Computed values

The complex formed by a Ga-on-Zn antisite defect and an In monovacancy in InGaZnO<sub>4</sub> (space group No. 10) (cation-ordered structure, In site coordinated by 6 O, average distance 2.19 Å, total magnetic moment 2 μB for q = 0 and 1 μB for q = -1) was studied in HISS (remark: one charge is never the lowest (negative U); the same atoms are lower as another defect; such barriers missed their lab check, and real ones can be far lower), where its nonradiative electron capture barrier in the Marcus approximation, charge state 0 before capture equals 0.24 eV, its classical hole capture barrier at charge -1 from the configuration coordinate diagram equals 0.00 eV and its activation barrier for capture of a hole at charge -1, Marcus model equals 0.00 eV.
Within HISS, the complex formed by O-site C and Hf-site La in monoclinic HfO<sub>2</sub> (space group No. 14) (O site with Hf coordination number 4 and average bond distance 2.20 Å, supercell moment 0 μB for charge -1, 1 μB for charge -2, metastable atomic arrangement for charge -2) (remark: a lower electronic state was found; other motions may carry the capture; the host also self-traps holes; from an extrapolated curve; such barriers missed their lab check, and real ones can be far lower) is found to have an activation barrier for capture of a hole at charge -2, Marcus model of 0.37 eV.